We ran GGA-PBEsol on a random distribution of interstitial oxygen in Ni2Al3 (space group P-3m1, No. 164) (6.0 per 100 lattice sites, begun near sites of Ni, with those atoms pushed between the sites instead) (remark: not fully relaxed) and found that its typical dNN(O–O) is 3.70 Å, its typical separation of O from its nearest Ni neighbour is 3.15 Å, its typical separation of O from its nearest Al neighbour is 1.85 Å, its typical dNN(Ni–Ni) is 2.71 Å, its typical separation of Ni from its nearest Al neighbour is 2.41 Å and its typical dNN(Al–Al) is 2.71 Å.
We ran PBEsol on HSE06 geometries on the manganese interstitial (Mn_{i}) in Ge-I (at the measured lattice, charge +1, spin 2, about C3v symmetry, nucleus: Mn with 10 Ge at 2.46 to 2.89 Å, part of the defect and with the most spin) (remark: not checked against measurements) and found that its ⁵⁵Mn NQCC (eQV_zz/h) is -33.6 MHz.
When zinc blende Al0.75Sc0.25N co-doped with 4.17% Ca and 4.17% Hf on the cation sites (σ = 0, single SQS configuration, Al32Sc12Hf2Ca2N48) is calculated with r²SCAN (remark: not checked against measurements), the relative energy with respect to the wurtzite phase is 125.6 meV per formula unit.
We ran r²SCAN on a Zn atom (bonded to 4 O; 2.28 Å from the defect) at an O vacancy holding two H (charge +2; as one H on metal and a hydroxyl; the missing O was bonded to 2 Ga and 1 Zn; nearest metals Ga at 1.7 Å, Ga at 1.9 Å, Zn at 2.3 Å, Zn at 2.7 Å and Ga at 3.4 Å) in amorphous Ga-Zn oxide (Ga:Zn = 1:1) (remark: not checked against measurements; a learned potential made the glass; without the cell's charged background, about 0.2 eV higher per unit of positive charge; with the core hole its sign may differ) and found that its initial-state Zn 1s core-level shift (CLS) from the mean Zn binding energy in the defect-free film is 0.66 eV and its change in the atom's initial-state Zn 1s binding energy on introducing the defect is 0.39 eV.
We ran GGA-PBEsol on Ti30Si45O25 as a non-crystalline solid (formed by rapid cooling of the melt) (remark: its elements have begun to separate, so it may depend on the cell's size; a learned potential made the glass) and found that its minimum O–O nearest-neighbour separation is 2.36 Å, its separation of the closest O–Ti pair is 1.78 Å, its separation of the closest O–Si pair is 1.59 Å, its minimum Ti–Ti nearest-neighbour separation is 2.75 Å, its separation of the closest Ti–Si pair is 2.40 Å and its minimum Si–Si nearest-neighbour separation is 2.27 Å.
When interstitial H in amorphous In-Zn-O with an In/Zn atomic ratio of 1/3 (Fermi energy at EC, chemical potential set by ½H2) is calculated with HSE (remark: a learned potential made the glass; not checked against measurements), the formation energy standard deviation among defect sites, charge +1 is 0.22 eV.
We ran r²SCAN on an O atom (bonded to 2 In and 1 Zn; 2.39 Å from the defect) at interstitial H (charge -1; as H on metal; nearest metals Zn at 1.6 Å, In at 1.9 Å, In at 3.1 Å, In at 3.3 Å and Zn at 3.5 Å) in In-Ga-Zn oxide (amorphous, 2:1:3 metal atomic ratio) (remark: not checked against measurements; a learned potential made the glass; usually not the lowest form at this charge; without the cell's charged background, about 0.2 eV higher per unit of positive charge; with the core hole its sign may differ) and found that its initial-state O 1s core-level shift (CLS) from the mean O binding energy in the defect-free film is -0.44 eV and its change in the atom's initial-state O 1s binding energy on introducing the defect is -0.21 eV.
When the reaction AlCl2* → AlCl* + Cl* (decomposition of an adsorbed fragment; the group's Cl moves to a surface Si atom that is two bonds from its site, and its Al atom bonds to a surface Si atom that is bonded to its site) at the two atoms of one dimer (Si-AlCl2 and Si-Cl) on otherwise clean Si0.5Ge0.5(001)-(2×1) strained to the Si lattice constant (−2.0%) (2.36 nm² surface cell) is calculated with r2SCAN+rVV10 (remark: one random arrangement of the alloy; the surface rearranged as it relaxed), the new Cl-Si bond length in the product is 2.12 Å and the Al-Si distance in the product between the atoms that were meant to bond is 3.02 Å.
When a regular Si-O bond near the interface of SiO2 on relaxed Si0.25Ge0.75(001) (0.4 Å into the Si0.25Ge0.75 from interface 1, total charge 0, reaction: Si-O + H2 → Si-H + H-O) is calculated with r2SCAN+rVV10 + transition-state theory with a kT/h prefactor (remark: one path at one site in one model; the products have a lower arrangement; not checked against measurements), the log10 of the reverse-reaction rate per second with zero-point vibrational energy correction, 125 °C is 3.9 and the log10 of the reverse-reaction rate per second with zero-point vibrational energy correction, 400 °C is 7.8.
We ran HSE on the fluorine-barium pair (F_{O}–Ba_{Hf}) in monoclinic HfO2 (charge 0, spin 1/2, on the O site with 3 Hf at a mean 2.08 Å, about C1 symmetry, nucleus: Hf with 7 O at 1.98 to 2.36 Å, 2.27 Å from the atom with the most spin) (remark: this charge is never the stable one; the isotropic part lacks core polarization) and found that its ¹⁷⁷Hf A-tensor eigenvalue of smallest magnitude is -19.7 MHz, its intermediate-magnitude principal value of the ¹⁷⁷Hf hyperfine tensor is -20.6 MHz and its largest-magnitude principal value of the ¹⁷⁷Hf hyperfine tensor is -22.0 MHz.
When the aqueous ligand substitution [Hf(OH)4(H2O)2] + C5H9NO2 → [Hf(C5H9NO2)(OH)4(H2O)] + H2O (ligand, in any protonation state: L-prolinate) is calculated with r2SCAN-D4/SMD//B3LYP-D4 with 12 explicit outer waters (remark: not checked against measurements, and ωB97M-V/SMD's mean absolute error on binding constants is 2.5 log units), the log K value for the reaction at 25 °C is 1.4.
We ran PBE0-D3(BJ)//ωB97X-D3(BJ) on the gas-phase formation of BBr(NH2)2 and HBr from BBr2NH2 and NH3 by protonolysis (remark: the same calculation in ωB97M-V missed its lab check on activation energies) and found that its Δ‡H at 298 K (singlet PES, referenced to separated reactants) is 2.5 kJ mol⁻¹.
We ran G0W0@ωB97X-D3(BJ)//ωB97X-D3(BJ) on gaseous BMe2(Me-amd) (name: (N,N'-dimethylacetamidinato)dimethylborane) and found that its BE of occupied level 7 (levels counted from the highest, degeneracies grouped) is 13.0 eV, its BE of occupied level 8 (levels counted from the highest, degeneracies grouped) is 13.4 eV, its BE of occupied level 9 (levels counted from the highest, degeneracies grouped) is 13.9 eV, its BE of occupied level 10 (levels counted from the highest, degeneracies grouped) is 14.1 eV, its BE of occupied level 11 (levels counted from the highest, degeneracies grouped) is 14.5 eV and its BE of occupied level 12 (levels counted from the highest, degeneracies grouped) is 14.9 eV.
We ran HISS on an N dangling bond (backed by three Ga) with added F near the interface of Al2O3 on GaN(0001) (1.2 Å into the GaN from interface 2, the N face, (000-1), of GaN against Al2O3) (remark: one site in one model; a lower structure may be missing; the passivant doesn't stay bonded at the defect; the defect moves or rebonds away from this site; its depth differs with its charge; the same calculation in HSE06 missed its lab check) and found that its energy of the 0/-1 transition level relative to the valence-band edge of GaN is 1.07 eV and its energy of the -1/-2 transition level relative to the valence-band edge of GaN is 2.15 eV.
We ran HSE06-D3(BJ)//r2SCAN+rVV10 with a ωB97M-V cluster correction on the reaction N-SiH2(NHtBu)* + H → N-SiH(NHtBu)* + H2 (hydrogen abstraction by a radical; following N-H* + SiH2(NHtBu)2 → N-SiH2(NHtBu)* + tBuNH2; the grafted Si is bonded to one NH of the surface) on NH2/NH-terminated β-Si3N4(0001) (6.0 and 6.0 nm⁻², respectively) (1.50 nm² supercell) (remark: not checked against measurements; no other adsorption site was searched) and found that its E_ads before reaction (negative = bound) is -0.04 eV.
When a C atom (in C6H18N3Zr; bonded to 3 H and N; one of 2 alike) of the adsorbed product of the step O-Zr(NEtMe)3* + NH3 → O-Zr(NH2)(NEtMe)2* + HNEtMe (earlier: Zr(NEtMe)4 binds at O-H and loses NEtMe as HNEtMe) on α-cristobalite SiO2(101) with 4.9 single silanols per nm² (coverage 0.61 per nm²) is calculated with PBEsol ΔSCF on r2SCAN+rVV10 geometries (remark: its lab check passed, but had no case like this; the product may have lower forms), the C 1s binding energy (referenced to the vacuum level of the adsorbate-free surface, calibrated to one measured line) is 290.77 eV.